{"formula": "orthorhombic HoOs2B2", "sg": "Fddd", "xc": "PBE", "crystallographic density Dx [g/cm^3]": 12.89, "density of states at the Fermi energy [per eV per atom]": 0.31}